Compound & Symmetry & System & Theory & Remark & Result \\
\hline
TiNbC2 & R-3m & (11-20) surface, 4.6 Å film & GGA-PBEsol & - & electronic density of states near the Fermi level (within about 0.2 eV) 0.532 states/eV per atom \\
LiGa$_{3}$ & Pm-3m, no. 221 & (111) facet, 7.0 Å thick film & vdW-DF-cx & doubtful & electronic density of states near the Fermi level (within about 0.2 eV) 0.361 states/eV per atom \\
AlCu & R-3m, no. 166 & (11-20) facet, 8.3 Å thick film & GGA-PBE & - & electronic density of states near the Fermi level (within about 0.2 eV) 0.433 states/eV per atom \\
TiSnS$_{4}$ & C2/m, no. 12 & two-dimensional crystal, 1-layer & DFT-LDA & - & electronic density of states near the Fermi level (within about 0.2 eV) 0.161 states/eV per atom \\
PtCu2 & P-3m1 & (11-20) surface, 5.4 Å film & LDA (VWN) & - & electronic density of states near the Fermi level (within about 0.2 eV) 0.428 states/eV per atom \\
HgGeSb$_{2}$ & R3m, no. 160 & (11-20) facet, 9.0 Å thick film & DFT-LDA & doubtful & electronic density of states near the Fermi level (within about 0.2 eV) 0.206 states/eV per atom \\
CoCuSbAs & P3m1, no. 156 & (11-20) facet, 5.7 Å thick film & GGA-PBE & - & electronic density of states near the Fermi level (within about 0.2 eV) 0.738 states/eV per atom \\
Co$_{2}$NiSi$_{6}$ & Immm, no. 71 & - & GGA-PBE & - & electronic density of states near the Fermi level (within about 0.2 eV) 0.234 states/eV per atom \\
FeCo$_{2}$ & P-6m2, no. 187 & (11-20) facet, 7.3 Å thick film & r2SCAN meta-GGA & - & electronic density of states near the Fermi level (within about 0.2 eV) 0.683 states/eV per atom; electron spin polarization in an energy window around E$_{F}$ -56.28 %; largest single-site spin moment (m$_{max}$) 3.123 Bohr magnetons \\
titanium aluminide (TiAl) & P-6m2, no. 187 & (11-20) facet, 8.6 Å thick film & GGA-PBE & - & electronic density of states near the Fermi level (within about 0.2 eV) 0.927 states/eV per atom \\
3R-TaS2 & R3m & sheet, 2 layers & GGA-PBE & - & electronic density of states near the Fermi level (within about 0.2 eV) 0.733 states/eV per atom \\
LaZrBr$_{2}$ & R3m, no. 160 & - & vdW-DF-C09 & - & electronic density of states near the Fermi level (within about 0.2 eV) 1.127 states/eV per atom; avg. Fermi velocity v$_{F}$ 1.024 10⁵ m/s \\
β-tin & - & (110) facet, 4.1 Å thick film & GGA-PBEsol & doubtful & electronic density of states near the Fermi level (within about 0.2 eV) 0.548 states/eV per atom \\
HfZrN2 & P-6m2 & - & WC & - & electronic density of states near the Fermi level (within about 0.2 eV) 0.281 states/eV per atom \\
PdNi & R-3m, no. 166 & - & DFT-LDA & - & electronic density of states near the Fermi level (within about 0.2 eV) 1.601 states/eV per atom; avg. Fermi velocity v$_{F}$ 2.928 10⁵ m/s; electron spin polarization in an energy window around E$_{F}$ -74.17 %; largest single-site spin moment (m$_{max}$) 0.760 Bohr magnetons \\
TaWN$_{2}$ & P-6m2, no. 187 & (11-20) facet, 4.3 Å thick film & GGA-PBEsol & - & electronic density of states near the Fermi level (within about 0.2 eV) 0.945 states/eV per atom \\
FePtNi & P3m1, no. 156 & (11-20) facet, 4.0 Å thick film & GGA-PBEsol & - & electronic density of states near the Fermi level (within about 0.2 eV) 1.130 states/eV per atom; electron spin polarization in an energy window around E$_{F}$ -58.87 %; largest single-site spin moment (m$_{max}$) 2.972 Bohr magnetons \\
CoRu & P4/mmm, no. 123 & (110) facet, 3.6 Å thick film & GGA-PBE & - & electronic density of states near the Fermi level (within about 0.2 eV) 1.833 states/eV per atom; electron spin polarization in an energy window around E$_{F}$ -21.55 % \\
titanium disulfide (TiS$_{2}$) & P-3m1, no. 164 & two-dimensional crystal, 3-layer & DFT-LDA & doubtful & electronic density of states near the Fermi level (within about 0.2 eV) 0.181 states/eV per atom \\
millerite (nickel(II) sulfide) & R3m, no. 160 & - & r2SCAN meta-GGA & - & electronic density of states near the Fermi level (within about 0.2 eV) 0.461 states/eV per atom \\
TiAu2 & I4/mmm & (001) surface, 16.9 Å film & r2SCAN meta-GGA & - & electronic density of states near the Fermi level (within about 0.2 eV) 0.679 states/eV per atom; electron spin polarization in an energy window around E$_{F}$ 27.98 %; largest single-site spin moment (m$_{max}$) 0.716 Bohr magnetons \\
rammelsbergite (NiAs2) & Pnnm & (010) surface, 5.8 Å film & r2SCAN meta-GGA & - & electronic density of states near the Fermi level (within about 0.2 eV) 0.748 states/eV per atom \\
RhPt & R-3m, no. 166 & (11-20) facet, 8.2 Å thick film & GGA-PBEsol & - & electronic density of states near the Fermi level (within about 0.2 eV) 1.777 states/eV per atom \\
CoPd$_{2}$Ni & Pmm2, no. 25 & - & RPBE & - & electronic density of states near the Fermi level (within about 0.2 eV) 1.042 states/eV per atom; avg. Fermi velocity v$_{F}$ 2.979 10⁵ m/s; electron spin polarization in an energy window around E$_{F}$ -73.60 %; largest single-site spin moment (m$_{max}$) 1.952 Bohr magnetons \\